DFT results

With r2SCAN, we obtain for Ni substituting for Ru at the coincidence interface of RuAl(110) with Ta-terminated WC-type TaN(0001) (substituting on the most open Ru site, one solute atom per 1.51 nm², matched at 6:10 surface cells, rotated by 24.7°, TaN strained by 1.6% and -0.5%) (remark: not checked against measurements; an idealized interface, with no sites tried inside the TaN) an E<sub>seg</sub> relative to a substitutional site in bulk RuAl (negative if bound) of 0.72 eV. Calculations on C-site Na (Na<sub>C</sub>) in 3C-carborundum (space group F-43m, #216) (off-site Na, q = +2, total spin moment 1 μ<sub>B</sub>) with r²SCAN + T-matrix (remark: not checked against measurements; the defect's scattering is probably a little low; a charged defect's resonance can depend on the cell's size; leaves out scattering by the defect's spin or reorientation; rough, as an atom is too loosely held to be harmonic) yield a ν<sub>res</sub>, lowest resonant scattering frequency of phonons, sharp or broad, from phase shifts of 1.7 THz. With r²SCAN+rVV10, we obtain for Pd(111) slab, initially bare, with F surface coverage of 7.6 atoms per square nanometre (0.79 nm² supercell) (remark: a rebuilt layer, which a real surface needn't reach; from a provisional projection; its electronic state is in doubt; r2SCAN+rVV10's magnetism here may be an artefact) a mean ICOHP in the starting surface of the palladium–palladium back bonds that remain intact, surface Pd subsequently bonded to 1 added F of -0.91 eV and a ⟨ICOHP⟩ of intact Pd–Pd backbonds, after modification, surface Pd with 1 added F of -0.84 eV. With r2SCAN, we obtain for an O atom (bonded to 2 In and 1 Zn; 2.87 Å from the defect) at an O vacancy holding one H (charge -1; as H on metal; the missing O was bonded to 2 In and 2 Zn; nearest metals In at 1.7 Å, In at 2.1 Å, Zn at 2.3 Å, Zn at 2.3 Å and In at 3.2 Å) in amorphous In-Ga-Zn oxide (In:Ga:Zn = 4:2:3) (remark: such values missed their lab check; a learned potential made the glass; metals trap two of the electrons, and in HSE06 such forms are almost never as stable as charge +1) a ¹⁷O NMR quadrupolar coupling parameter C_Q of 5.57 MHz and an asymmetry parameter of the nuclear quadrupole interaction of 0.42.